Simulation summary

Formula & Space group & Case & Method & net μ_spin per cell [μ_B] & Maximum local spin moment [μ_B] \\
\hline
scheelite-type barium tungsten oxide & I4₁/a & silver replacing tungsten (Ag_W), 1 of 4 replaced & r2SCAN+rVV10 & 3 & 0.751 \\
Na₂MnGeO₄ & Pc & iron replacing manganese (Fe_Mn), 1 of 4 replaced & r2SCAN+rVV10 & 19.07 & 4.174 \\